Ti2NbVSi8 (titanium niobium vanadium silicide) [Pmm2], germanium-for-silicon substitution (site 1 of 8), 6.25% Ge / revTPSS / density of states within about 0.4 eV of the Fermi energy: 0.432 states/eV per atom
Au5Sn intermetallic [R32], palladium-for-gold substitution (next to 10 Au and 2 Sn), 5% Pd / LAK / density of states within about 0.4 eV of the Fermi energy: 0.282 states/eV per atom
Pt3SeTe5 [R3] / PBE (remark: doubtful) / density of states within about 0.4 eV of the Fermi energy: 0.406 states/eV per atom
NbW2CN2 [P-6m2] / PBEsol / density of states within about 0.4 eV of the Fermi energy: 0.272 states/eV per atom
TiSnSe4 (titanium tin selenide) [P21/m], indium-for-tin substitution, 16.7% In / LDA / density of states within about 0.4 eV of the Fermi energy: 0.329 states/eV per atom
TaWMo3P5 (tantalum tungsten molybdenum phosphide) [P3m1], selenium-for-phosphorus substitution (site 5 of 5), 20% Se / LDA / density of states within about 0.4 eV of the Fermi energy: 0.493 states/eV per atom
rhombohedral Sb [R-3m], As substituting for Sb, 1 in 32 / PBEsol (remark: doubtful) / density of states within about 0.4 eV of the Fermi energy: 0.162 states/eV per atom
CuHf2Sb3 [P-4m2], Pt substituting for Cu, 1 in 4 / PBE / density of states within about 0.4 eV of the Fermi energy: 0.528 states/eV per atom